bare Cu(111) versus methylated amorphous SiO2 (a model of SiOCH), with 2.8 Si-CH3 and 1.4 OH per nm², initial uptake of bis(cyclopentadienyl)ruthenium after the inhibitor butylphosphonic acid (100 Pa; a layer with a one-molecule gap in each cell wherever it stays, which leaves SiOCH with none), precursor at 10 Pa by transition-state theory on rev-vdW-DF2//r2SCAN+rVV10 (no better than guessing on published processes) (remark: this method missed its lab check on sticking probabilities; first steps on ideal surfaces, not a film's selectivity; one patch of a glass that a learned potential made; the limits are for a further step that takes 1 s or no time; the slab may have a lower form; this approach missed its lab check on selectivity; uptake on Cu(111) is rough; uptake on SiOCH may be too low) => lower limit of log10 of the uptake-rate ratio Cu(111)/SiOCH at 150 °C -19.1, upper end of the range of log10(rate on Cu(111) / rate on SiOCH) for uptake at 150 °C -17.5